Simulation summary

[LDA] Lu2SnN (R-3m): formation enthalpy = -1.4 eV atom⁻¹